First-principles data

Crystal  Space group  Case  Theory  Result
RuPb₂  No. 140  -  OFR2  electronic DOS in a window of about ±0.4 eV centered on the Fermi energy 0.856 states/eV per atom
fcc Co  -  substitutional Sb, 1 in 27  HSE06  electronic DOS in a window of about ±0.4 eV centered on the Fermi energy 0.408 states/eV per atom; spin polarization ratio near the Fermi energy -39.42 %; total magnetization of the cell 48.27 μ_B; max. atomic spin moment ms 1.997 μ_B
PdGaF6  P-1  neutral F vacancy (site 3 of 3), 32-atom cell  r2SCAN  electronic DOS in a window of about ±0.4 eV centered on the Fermi energy 0.333 states/eV per atom
MgY₂Pd₃  No. 123  -  PBEsol  electronic DOS in a window of about ±0.4 eV centered on the Fermi energy 0.480 states/eV per atom; modulus of rigidity (Hill average) 36.45 GPa; VRH Young's modulus 97.49 GPa; elastic constant C11 136.1 GPa; elastic constant C12 77.93 GPa; elastic constant C13 79.71 GPa
Ca₂Zn₃Ga₄Si  No. 21  -  LDA  electronic DOS in a window of about ±0.4 eV centered on the Fermi energy 0.262 states/eV per atom
Pt₂In₃  No. 164  Ge substitutional on Pt, 1 in 12  r2SCAN  electronic DOS in a window of about ±0.4 eV centered on the Fermi energy 0.275 states/eV per atom
Ta₃MoGa₂C₂  No. 156  Li substitutional on Ga (next to 6 Ga and 6 Ta), 1 in 8  HSEsol  electronic DOS in a window of about ±0.4 eV centered on the Fermi energy 0.307 states/eV per atom
HfNi₂Si₂  No. 139  Li substitutional on Ni, 1 in 10  PBEsol  electronic DOS in a window of about ±0.4 eV centered on the Fermi energy 0.488 states/eV per atom
Ru2Si  Pnma  Fe substituting for Si, 1 in 8  PBEsol  electronic DOS in a window of about ±0.4 eV centered on the Fermi energy 0.785 states/eV per atom
Y2CuNi3Ge4  P-4m2  neutral Ge vacancy (site 2 of 3), 30-atom cell  r2SCAN+rVV10  electronic DOS in a window of about ±0.4 eV centered on the Fermi energy 0.485 states/eV per atom
Ta2NbWSi8  P2/m  neutral Ta vacancy (site 1 of 2), 24-atom cell  PBEsol  electronic DOS in a window of about ±0.4 eV centered on the Fermi energy 0.335 states/eV per atom
SrMg2Sn4  P-1  neutral Sr vacancy, 28-atom cell  AM05  electronic DOS in a window of about ±0.4 eV centered on the Fermi energy 0.382 states/eV per atom
Ta₃NbMo₄  No. 123  -  r2SCAN+SOC  electronic DOS in a window of about ±0.4 eV centered on the Fermi energy 0.699 states/eV per atom
Hf₂PdNi₃Al₂  No. 115  Fe substitutional on Ni (site 2 of 3), 1 in 12  r2SCAN+rVV10  electronic DOS in a window of about ±0.4 eV centered on the Fermi energy 0.590 states/eV per atom
In₃TeSeS₂  No. 2  -  r2SCAN  electronic DOS in a window of about ±0.4 eV centered on the Fermi energy 0.203 states/eV per atom; ΔH_mix relative to In₃Se₂S₂ (C2/m) and In₃Te₂S₂ (C2/m) 3.516 meV atom⁻¹
La₂Y₃Bi₄Sb  No. 44  -  vdW-DF-C09  electronic DOS in a window of about ±0.4 eV centered on the Fermi energy 0.192 states/eV per atom